DFT results

When Zn-site W in zinc-blende ZnS in F-43m, no. 216 is calculated with DFT-r2SCAN (remark: the spin is unsure), the number of unpaired electrons in the +3 charge state is 1, the number of unpaired electrons in the +2 charge state is 2, the number of unpaired electrons in the 0 charge state is 0.0, the W local moment for q = +3 (PAW sphere) is 0.77 μB and the W local moment for q = +2 (PAW sphere) is 1.55 μB.
When an O atom (bonded to 4 In; 3.77 Å from the defect) at an O vacancy with one H 2.8 Å away (charge -1; as H on metal; the missing O was bonded to 2 In and 1 Zn; the metals nearest to the vacant site are In at 1.8 Å, Zn at 1.9 Å, In at 2.5 Å, Zn at 2.7 Å and In at 3.6 Å) in amorphous indium zinc oxide with an atomic In:Zn ratio of 5:1 is calculated with HSE06 on r2SCAN geometries (remark: such values missed their lab check; a learned potential made the glass; it may ionize in a larger cell; metals trap two of the electrons, and in HSE06 such forms are almost never as stable as charge +1), the C_Q (e²qQ/h) of ¹⁷O is 2.47 MHz.